Simulation summary

formula & system & functional & Ge-Cl distance (breaking bond) [Å] & Ge-Cl Mayer bond order (breaking bond) & Al-H distance (breaking bond) [Å] & Al-H Mayer bond order (breaking bond) & Ge-H distance (forming bond) [Å] & Ge-H Mayer bond order (forming bond) \\
\hline
TS for the homogeneous vapor-phase exchange of ligands that converts GeH₂Cl₂ and AlH₃ into GeH₃Cl and AlH₂Cl & singlet path & ωB97X-D3(BJ) & 2.50 & 0.46 & 1.71 & 0.42 & 1.74 & 0.48 \\